Computed values

Calculations on Nb₂CTeS (space group P3m1) with r2SCAN+rVV10 yield an elastic stiffness C11 of 247 GPa, an elastic stiffness C12 of 50.4 GPa, an elastic stiffness C13 of 22.5 GPa, an elastic stiffness C33 of 79.8 GPa, an elastic stiffness C44 of 23.5 GPa and an elastic stiffness C14 of 0.5 GPa.
Calculations on CeZn₂Al₂ (space group I4/mmm) with r2SCAN yield an electric field gradient V_zz at Al of -1.87 ×10²¹ V/m², a η of the EFG at Al of 0.01, a size of the Al NMR quadrupolar coupling C_Q of 6.61 MHz and a highest zero-field quadrupole resonance frequency of the Al nuclei of 1.98 MHz.
With r2SCAN, we obtain for La8ScIn2 (space group Immm) an electric field gradient V_zz at Sc of -1.90 ×10²¹ V/m², a η of the EFG at Sc of 0.05, a size of the Sc NMR quadrupolar coupling C_Q of 10.1 MHz, a highest zero-field quadrupole resonance frequency of the Sc nuclei of 2.16 MHz, an electric field gradient V_zz at In of 4.69 ×10²¹ V/m² and a η of the EFG at In of 0.18.
Calculations on Sc₃IrGa₂ (space group P4/mmm) with r2SCAN yield a Sc 3d electron count per atom (filled states) of 1.9, an occupied Sc 3d band center relative to the Fermi level of -2.41 eV, an Ir 5d electron count per atom (filled states) of 8.1, an occupied Ir 5d band center relative to the Fermi level of -3.17 eV, a Ga 4s electron count per atom (filled states) of 1.2 and an occupied Ga 4s band center relative to the Fermi level of -6.77 eV.